Q: What does SevenNet-l3i5 (machine-learned potential) give for MnNi6In [P4/mmm]?
A: The VRH shear modulus G is 58.16 GPa, the VRH-averaged elastic modulus E is 155.0 GPa, the elastic constant C11 is 212.2 GPa, the elastic constant C12 is 99.72 GPa, the elastic constant C13 is 139.1 GPa and the elastic constant C33 is 220.7 GPa.

Task: estimate the PET-OMat-S (machine-learned potential) result for monoclinic Ba₈Te₃SeH₈ [C2/m, no. 12].
Answer: VRH shear modulus G 15.69 GPa, VRH-averaged elastic modulus E 40.01 GPa, Poisson's ratio (Voigt–Reuss–Hill average) 0.275, longitudinal wave velocity of the polycrystalline aggregate 3.228 km/s, polycrystalline shear wave velocity 1.797 km/s and θD from elastic constants 199.1 K

Q: What does r²SCAN give for CsVCl6 [F-43m]?
A: The VRH shear modulus G is 2.35 GPa, the VRH-averaged elastic modulus E is 6.30 GPa, the elastic constant C11 is 8.50 GPa, the elastic constant C12 is 5.71 GPa and the elastic constant C44 is 3.32 GPa.

Q: What does MACE-MPA-0 (machine-learned potential) give for Ga2AlN2As [Imm2] (remark: doubtful: it relaxed to a cell whose proportions differ from the given one's by over 8%)?
A: The VRH shear modulus G is 43.50 GPa, the VRH-averaged elastic modulus E is 113.7 GPa, the Poisson's ratio (Voigt–Reuss–Hill average) is 0.306, the Vickers hardness HV from an empirical formula is 6.568 GPa, the longitudinal wave velocity of the polycrystalline aggregate is 5.543 km/s and the polycrystalline shear wave velocity is 2.928 km/s.

Q: What does PET-OMat-S (machine-learned potential) give for ScRhNiSn [F-43m]?
A: The VRH shear modulus G is 31.03 GPa, the VRH-averaged elastic modulus E is 86.65 GPa, the elastic constant C11 is 207.9 GPa, the elastic constant C12 is 76.19 GPa, the elastic constant C13 is 132.9 GPa and the elastic constant C33 is 151.2 GPa.

Task: estimate the PET-OMat-S (machine-learned potential) result for tetragonal PdCoMn₂ [P4/mmm, no. 123].
Answer: VRH shear modulus G 61.00 GPa, VRH-averaged elastic modulus E 161.4 GPa, Poisson's ratio (Voigt–Reuss–Hill average) 0.323, longitudinal wave velocity of the polycrystalline aggregate 5.257 km/s, polycrystalline shear wave velocity 2.690 km/s and θD from elastic constants 376.3 K

Task: estimate the MACE-MPA-0 (machine-learned potential) result for orthorhombic AlAgTe₂ [Amm2, no. 38].
Answer: VRH shear modulus G 8.76 GPa, VRH-averaged elastic modulus E 24.14 GPa, highest Γ-point phonon frequency of the simulation cell 304.3 cm^-1, energy difference ΔE with respect to the I-42d ordered configuration 93.45 meV/atom, Poisson's ratio (Voigt–Reuss–Hill average) 0.377 and longitudinal wave velocity of the polycrystalline aggregate 2.970 km/s

Task: estimate the PBEsol result for tetragonal PbAuTeF [P4/nmm, no. 129] (fixed AgPbTeF cell).
Answer: VRH shear modulus G 17.98 GPa, VRH-averaged elastic modulus E 49.05 GPa, elastic constant C11 96.66 GPa, elastic constant C12 44.12 GPa and elastic constant C13 52.59 GPa